Computed values

monoclinic PbNb$_2$O$_6$ (lead metaniobate) [C2/m] / LDA+U / hole effective mass m$_h$* harmonically averaged over directions: 0.677 m0
Ag2SrI4 [C2/m] / MS1 / hole effective mass m$_h$* harmonically averaged over directions: 0.812 m0
NaAcPb2Se4 [I4/mmm] / GGA-PBEsol / hole effective mass m$_h$* harmonically averaged over directions: 0.131 m0 / Hill shear modulus: 24.41 GPa / Young's modulus (Voigt–Reuss–Hill average): 62.67 GPa / elastic stiffness c11: 126.1 GPa / elastic stiffness c12: 14.72 GPa / elastic stiffness c13: 14.51 GPa
In2Al4P5Sb [P3m1] / PBEsol+D3(BJ) / hole effective mass m$_h$* harmonically averaged over directions: 0.272 m0
Zn2SnS4 [I-42m] / GGA-PBEsol / hole effective mass m$_h$* harmonically averaged over directions: 0.511 m0 / Hill shear modulus: 23.81 GPa / Young's modulus (Voigt–Reuss–Hill average): 59.45 GPa / elastic stiffness c11: 54.99 GPa / elastic stiffness c12: 27.53 GPa / elastic stiffness c13: 31.71 GPa
tetragonal KAlF$_2$Cl$_2$ [P4/mmm] / GGA-PBEsol / hole effective mass m$_h$* harmonically averaged over directions: 1.401 m0 / Hill shear modulus: 34.74 GPa / Young's modulus (Voigt–Reuss–Hill average): 86.35 GPa / elastic stiffness c11: 139.0 GPa / elastic stiffness c12: 19.49 GPa
HfSn5Se12 [C2] / LDA / hole effective mass m$_h$* harmonically averaged over directions: 1.425 m0
rhombohedral PbGe$_3$Si$_2$N$_8$ [R-3m] / GGA-PBEsol / hole effective mass m$_h$* harmonically averaged over directions: 0.719 m0 / Hill shear modulus: 157.4 GPa / Young's modulus (Voigt–Reuss–Hill average): 383.8 GPa / elastic stiffness c11: 460.3 GPa / elastic stiffness c12: 126.9 GPa
monoclinic MgHg$_2$BeZn$_2$S$_6$ [Cm] / r²SCAN / hole effective mass m$_h$* harmonically averaged over directions: 0.505 m0 / max. Γ phonon freq. (computed cell): 527.6 1/cm / mixing energy relative to MgHg$_2$Zn$_3$S$_6$ and MgHg$_2$Be$_3$S$_6$ in the Cm structure: 10.83 meV per atom
K2GeSeTe [P21/m] / GGA-PBEsol / hole effective mass m$_h$* harmonically averaged over directions: 0.391 m0 / Hill shear modulus: 7.09 GPa / Young's modulus (Voigt–Reuss–Hill average): 18.53 GPa / max. Γ phonon freq. (computed cell): 253.9 1/cm / ν$_{VRH}$: 0.306 / polycrystalline P-wave velocity: 2.742 km/s
rhombohedral Pb$_3$CdSe$_3$Te [R3m] / GGA-PBEsol / hole effective mass m$_h$* harmonically averaged over directions: 0.299 m0 / Hill shear modulus: 22.16 GPa / Young's modulus (Voigt–Reuss–Hill average): 58.60 GPa / elastic stiffness c11: 80.63 GPa / elastic stiffness c12: 41.75 GPa
monoclinic CsK$_2$Rb$_2$F$_5$ [C2/m] / PBEsol+D3(BJ) (remark: doubtful) / hole effective mass m$_h$* harmonically averaged over directions: 4.342 m0
orthorhombic CsRbLi$_4$BiSb [Pmm2] / TASK (remark: doubtful) / hole effective mass m$_h$* harmonically averaged over directions: 0.443 m0
tetragonal LiZnP (lithium zinc phosphide) [P4/nmm] / mBJ / hole effective mass m$_h$* harmonically averaged over directions: 0.407 m0
Ir4SbAs3Se4 [R3] / SCAN / hole effective mass m$_h$* harmonically averaged over directions: 0.441 m0
monoclinic ordered Hf$_{0.25}$Zr$_{0.75}$S$_2$ [Pm] / HSE06+D3(BJ) / hole effective mass m$_h$* harmonically averaged over directions: 0.652 m0 / Hill shear modulus: 26.76 GPa / Young's modulus (Voigt–Reuss–Hill average): 67.22 GPa / max. Γ phonon freq. (computed cell): 370.1 1/cm / mixing energy relative to HfS$_2$ and ZrS$_2$ in the R-3m structure: 0.393 meV per atom / ν$_{VRH}$: 0.256
rhombohedral NaRb$_2$TlBr$_6$ [R-3] / GGA-PBEsol (remark: doubtful) / hole effective mass m$_h$* harmonically averaged over directions: 1.555 m0
hexagonal Sr$_2$CaI$_6$ [P-62m] / GGA-PBEsol (remark: doubtful) / hole effective mass m$_h$* harmonically averaged over directions: 0.780 m0
Li2AgSbS4 [I-42m] / GGA-PBEsol (remark: doubtful) / hole effective mass m$_h$* harmonically averaged over directions: 0.649 m0
rhombohedral Sr$_3$Bi$_2$O$_8$ [R-3m] / r²SCAN+D3(BJ)-ATM / hole effective mass m$_h$* harmonically averaged over directions: 0.925 m0
tetragonal K$_2$Ca$_2$SbBi [P4mm] / r²SCAN (remark: doubtful) / hole effective mass m$_h$* harmonically averaged over directions: 2.233 m0
SnGeSe4 [P-42c] / WC (remark: doubtful: the gap is so narrow that the bands may be inverted) / hole effective mass m$_h$* harmonically averaged over directions: 0.211 m0
K2AlGaSe4 [I-4] / LAK / hole effective mass m$_h$* harmonically averaged over directions: 0.755 m0 / mixing energy relative to KGaSe$_2$ and KAlSe$_2$ in the I-42d structure: 0.279 meV per atom
tetragonal Cs$_6$AgAu$_3$I$_2$ [I4mm] / r²SCAN / hole effective mass m$_h$* harmonically averaged over directions: 0.485 m0 / max. Γ phonon freq. (computed cell): 77.71 1/cm / mixing energy relative to Cs$_3$Au$_2$I and Cs$_3$Ag$_2$I in the P4/mmm structure: 1.588 meV per atom
Cs2TeCl4I2 [I4/m] / r²SCAN / hole effective mass m$_h$* harmonically averaged over directions: 2.013 m0
triclinic Zn$_4$SeS$_3$Br$_4$ [P1] / r²SCAN / hole effective mass m$_h$* harmonically averaged over directions: 1.042 m0
tetragonal Ag$_2$WSe$_4$ [I-42m] / r²SCAN+rVV10 / hole effective mass m$_h$* harmonically averaged over directions: 0.689 m0
Ba2PtSe [P4/mmm] / GGA-PBEsol / hole effective mass m$_h$* harmonically averaged over directions: 0.274 m0 / Hill shear modulus: 20.96 GPa / Young's modulus (Voigt–Reuss–Hill average): 53.73 GPa / elastic stiffness c11: 66.69 GPa / elastic stiffness c12: 42.59 GPa
monoclinic Cs$_3$KAuI$_2$Cl [Pm] / r²SCAN+D4 (remark: doubtful) / hole effective mass m$_h$* harmonically averaged over directions: 1.575 m0
orthorhombic Au$_2$SiTe$_3$ [Cmc2$_1$] / rVV10 / hole effective mass m$_h$* harmonically averaged over directions: 0.752 m0 / Hill shear modulus: 9.05 GPa / Young's modulus (Voigt–Reuss–Hill average): 23.88 GPa / ν$_{VRH}$: 0.319
rhombohedral Cd$_2$Be$_5$Te$_7$ [R3m] / GGA-PBEsol / hole effective mass m$_h$* harmonically averaged over directions: 0.370 m0
Cu2ScLaO2Te2 [P4mm, No. 99] / TASK (remark: doubtful) / hole effective mass m$_h$* harmonically averaged over directions: 0.472 m0